Pmmn Ag<sub>3</sub>Sn(100) covered by P6<sub>3</sub>/mmc C(0001) | r²SCAN+rVV10 | work of separation: 0.41 J/m² | shortest distance across: 3.35 Å | contact potential: -0.47 eV
Pa-3 RuS<sub>2</sub>(100) covered by Im-3m Mo(110) | r²SCAN+rVV10 (remark: this method failed a lab check: work of separation) | work of separation: 3.17 J/m²
Pnna GeAsSe(001) covered by Fm-3m YN(100) | r²SCAN+rVV10 | work of separation: 0.58 J/m² | shortest distance across: 3.06 Å | interface dipole: -0.38 eV
P-3m1 Ba<sub>3</sub>MgNb<sub>2</sub>O<sub>9</sub>(0001) covered by R-3m Bi<sub>3</sub>Se<sub>4</sub>(0001) | r²SCAN+rVV10 (remark: this method failed a lab check: work of separation) | work of separation: 0.40 J/m²